PET-MAD, on structures that it relaxed and DFT didn't gives tetragonal FeCo4Ni4(301) surface (#139) (remark: on (301), next to Co, Fe and Ni) a co-adsorption energy of neighbouring CO fragments from a machine-learning interatomic potential at its own optimised geometries of -1.79 eV.